{"formula": "clean NiAl(110)", "case": "ordered monolayer of the phosphonic acid C8H19O3P (R-PO(OH)2 → RPO3H* + ½ H2, R = octyl), molecules packed at 4.33 per nm², 1 to a cell", "xc": "rev-vdW-DF2", "remark": "this kind of calculation missed its lab check; such tilts were far too large", "polar angle of the tail axis measured from the substrate normal [°]": 36}
{"formula": "clean GaN(10-10)", "case": "ordered monolayer of the phosphonic acid C12H24F3O3P (R-PO(OH)2 → RPO3H* + H*, R = 12,12,12-trifluorododecyl, H* on a surface anion), molecules packed at 3.04 per nm², 1 to a cell", "xc": "rev-vdW-DF2", "remark": "this kind of calculation missed its lab check; such tilts were far too large; protons moved, so the layer isn't quite the equation's product", "polar angle of the tail axis measured from the substrate normal [°]": 54}
{"formula": "bare Ag(111)", "case": "ordered monolayer of the alkyne C6H10 (R-C≡CH → RCC* + ½ H2, R = butyl), 4.63 molecules per nm², 1 per cell", "xc": "rev-vdW-DF2", "remark": "this kind of calculation missed its lab check; such tilts were far too large", "polar angle of the tail axis measured from the substrate normal [°]": 44}
{"formula": "pristine Ir(111)", "case": "ordered monolayer of the carboxylic acid C12H22O2 (R-COOH → RCOO* + ½ H2, R = undec-10-enyl), molecules packed at 3.93 per nm², 1 to a cell", "xc": "rev-vdW-DF2", "remark": "this kind of calculation missed its lab check; such tilts were far too large", "polar angle of the tail axis measured from the substrate normal [°]": 46}
{"formula": "uncovered (110) surface of SnO2 with the rutile structure", "case": "ordered monolayer of the alcohol C10H5F17O (R-OH → RO* + H*, R = 1H,1H,2H,2H-perfluorodecyl, H* on a surface anion), molecules packed at 2.33 per nm², 1 to a cell", "xc": "rev-vdW-DF2", "remark": "this kind of calculation missed its lab check; sensitive to the slab's thickness; such tilts were far too large", "polar angle of the tail axis measured from the substrate normal [°]": 54}
{"formula": "Si(111), with one OH on each top Si atom", "case": "ordered monolayer of the aminosilane C12H29NSi (O-H* + R-SiMe2(NMe2) → O-SiMe2R* + HNMe2, R = octyl), molecules packed at 2.61 per nm², 1 to a cell", "xc": "rev-vdW-DF2", "remark": "this kind of calculation missed its lab check; such tilts were far too large", "polar angle of the tail axis measured from the substrate normal [°]": 53}